Simulation summary

HSE06 hybrid DFT gives orthorhombic Nb5Mo [Cmmm] a theoretical band gap of 0.00 eV.